crystal & system & method & remark & vertical emission energy if radiative (hole capture at charge +1) [eV] & vertical photoionization energy (hole release from charge +2) [eV] \\
\hline
beta-gallium oxide & $\mathrm{Re_{Ga}}$ center, at the Ga site with 6 O neighbors (average distance 2.00 Å), spin moment 2 μB in the +2 charge state and 3 μB in the +1 charge state & HISS & the host also self-traps holes; such values missed their lab check & 1.10 & 3.29 \\